Task: estimate the DFT (LDA) result for magnesium titanium carbide (MgTi3C) (Pm-3m, cubic).
Answer: D(E) averaged from about 0.2 eV below to about 0.2 eV above EF 0.621 states/eV per atom

Task: estimate the DFT-r2SCAN result for the Co-Al compound Co3Al4 (I4/mmm, tetragonal).
Answer: D(E) averaged from about 0.2 eV below to about 0.2 eV above EF 0.269 states/eV per atom, spin polarization around the Fermi energy -5.77 % and largest atomic spin magnetic moment 1.546 Bohr magnetons